Simulation summary

According to r2SCAN meta-GGA, a Ga atom (neighbours O at 1.82, 1.85, 1.89 and 1.90 Å; nearest metal In at 3.02 Å; 4.72 Å from the defect) at an O vacancy (charge +1; the missing O was bonded to 2 In and 1 Zn; nearest metals In at 2.1 Å, Zn at 2.5 Å, In at 2.5 Å, Ga at 3.1 Å and Ga at 3.6 Å) in reduced-density amorphous InGaZnO4 (ρ = 4.75 g cm⁻³) (remark: a learned potential made the glass; this form is never the stable one in HSE06) has a local s spin magnetization inside the PAW sphere of 0.003 electrons, an on-site p spin magnetisation within the PAW radius of 0.002 electrons and a net spin of d character in the atom's projector augmented-wave sphere of 0.001 electrons.